At the r2SCAN meta-GGA level, half-Heusler InLiSn shows a B/G of 1.65, a longitudinal sound velocity vL of 3.71 km/s, a transverse elastic wave velocity vt of 2.15 km/s, a vm of 2.38 km/s, a ΘD of 242 K and a minimum lattice thermal conductivity κ_min of 0.52 W/(m K).
According to r2SCAN+rVV10, Mg2CdSe3 (space group Cc) has a B/G of 3.19, a longitudinal sound velocity vL of 4.22 km/s, a transverse elastic wave velocity vt of 1.98 km/s, a vm of 2.23 km/s, a ΘD of 222 K and a minimum lattice thermal conductivity κ_min of 0.51 W/(m K).
According to r2SCAN meta-GGA, HfNTiZn (space group Cmcm, no. 63) (remark: metallic, and in good metals electrons carry most of the heat) has a B/G of 1.48, a longitudinal sound velocity vL of 5.88 km/s, a transverse elastic wave velocity vt of 3.50 km/s, a vm of 3.88 km/s, a ΘD of 483 K and a minimum lattice thermal conductivity κ_min of 1.3 W/(m K).
At the r2SCAN meta-GGA level, YAg2Zn4 (space group I4/mmm) (remark: metallic, and in good metals electrons carry most of the heat) shows a B/G of 3.92, a longitudinal sound velocity vL of 4.01 km/s, a transverse elastic wave velocity vt of 1.75 km/s, a vm of 1.97 km/s, a ΘD of 228 K and a minimum lattice thermal conductivity κ_min of 0.63 W/(m K).
At the r2SCAN+U level, Li3Ni2O6Os (space group C2/m, no. 12) shows a B/G of 1.86, a longitudinal sound velocity vL of 5.76 km/s, a transverse elastic wave velocity vt of 3.22 km/s, a vm of 3.59 km/s, a ΘD of 511 K and a minimum lattice thermal conductivity κ_min of 1.6 W/(m K).
According to r2SCAN+U, CaO4V2 (space group P21/m, no. 11) has a B/G of 1.99, a longitudinal sound velocity vL of 7.36 km/s, a transverse elastic wave velocity vt of 4.04 km/s, a vm of 4.50 km/s, a ΘD of 586 K and a minimum lattice thermal conductivity κ_min of 1.6 W/(m K).
At the r2SCAN meta-GGA level, La2PdRh (space group P21/m, no. 11) (remark: metallic, and in good metals electrons carry most of the heat) shows a B/G of 3.95, a longitudinal sound velocity vL of 3.46 km/s, a transverse elastic wave velocity vt of 1.51 km/s, a vm of 1.70 km/s, a ΘD of 174 K and a minimum lattice thermal conductivity κ_min of 0.43 W/(m K).
At the r2SCAN meta-GGA level, CaGa2IrRh (space group P4/nmm, no. 129) (remark: metallic, and in good metals electrons carry most of the heat) shows a B/G of 3.96, a longitudinal sound velocity vL of 4.38 km/s, a transverse elastic wave velocity vt of 1.90 km/s, a vm of 2.15 km/s, a ΘD of 244 K and a minimum lattice thermal conductivity κ_min of 0.66 W/(m K).
According to r2SCAN meta-GGA, CrRuTa6 (space group I4/mmm, no. 139) (remark: metallic, and in good metals electrons carry most of the heat) has a B/G of 2.50, a longitudinal sound velocity vL of 4.73 km/s, a transverse elastic wave velocity vt of 2.42 km/s, a vm of 2.71 km/s, a ΘD of 316 K and a minimum lattice thermal conductivity κ_min of 0.82 W/(m K).
According to r2SCAN meta-GGA, SiV2 (space group Pnma, no. 62) (remark: metallic, and in good metals electrons carry most of the heat) has a B/G of 1.23, a longitudinal sound velocity vL of 7.41 km/s, a transverse elastic wave velocity vt of 4.63 km/s, a vm of 5.10 km/s, a ΘD of 641 K and a minimum lattice thermal conductivity κ_min of 1.7 W/(m K).
At the r2SCAN meta-GGA level, Ca7TiN6 (space group Ibam) shows a B/G of 1.85, a longitudinal sound velocity vL of 7.25 km/s, a transverse elastic wave velocity vt of 4.06 km/s, a vm of 4.52 km/s, a ΘD of 530 K and a minimum lattice thermal conductivity κ_min of 1.3 W/(m K).
At the r2SCAN meta-GGA level, BiNi2Sr5 (space group I4/mcm, no. 140) (remark: metallic, and in good metals electrons carry most of the heat) shows a B/G of 2.08, a longitudinal sound velocity vL of 3.12 km/s, a transverse elastic wave velocity vt of 1.69 km/s, a vm of 1.88 km/s, a ΘD of 174 K and a minimum lattice thermal conductivity κ_min of 0.35 W/(m K).
According to r2SCAN meta-GGA, ZnSeO3 (space group Pnma) has a B/G of 2.04, a longitudinal sound velocity vL of 5.29 km/s, a transverse elastic wave velocity vt of 2.88 km/s, a vm of 3.22 km/s, a ΘD of 425 K and a minimum lattice thermal conductivity κ_min of 1.2 W/(m K).
At the r2SCAN meta-GGA level, Mo2VW3 (space group Cmmm, no. 65) (remark: metallic, and in good metals electrons carry most of the heat) shows a B/G of 2.15, a longitudinal sound velocity vL of 5.67 km/s, a transverse elastic wave velocity vt of 3.04 km/s, a vm of 3.39 km/s, a ΘD of 406 K and a minimum lattice thermal conductivity κ_min of 1.1 W/(m K).
According to r2SCAN meta-GGA, V2Ni8Rh (space group C2/m) (remark: metallic, and in good metals electrons carry most of the heat) has a B/G of 2.17, a longitudinal sound velocity vL of 6.37 km/s, a transverse elastic wave velocity vt of 3.41 km/s, a vm of 3.80 km/s, a ΘD of 507 K and a minimum lattice thermal conductivity κ_min of 1.5 W/(m K).
At the r2SCAN+rVV10 level, Ba3Cd2Sb4 (space group C2/m, no. 12) (remark: metallic, and in good metals electrons carry most of the heat) shows a B/G of 1.71, a longitudinal sound velocity vL of 3.32 km/s, a transverse elastic wave velocity vt of 1.90 km/s, a vm of 2.11 km/s, a ΘD of 193 K and a minimum lattice thermal conductivity κ_min of 0.37 W/(m K).